Computed values

At the optB86b-vdW level, the ferroelectric LiNbO₃(11-20) surface (10.1 Å film) shows an ionization energy of 7.10 eV.

According to PBEsol, the neutral tungsten vacancy (V_W) in cubic WO₃ (32-atom cell, W-rich) has a formation energy of 18.72 eV.